[HSE06] MgPb5SeTe5 (P3m1): electron effective mass m* = 0.22 m_e
[PBEsol] BaCr2O5 (Pmmn) (remark: doubtful: the gap is so narrow that the bands may be inverted): electron effective mass m* = 3.50 m_e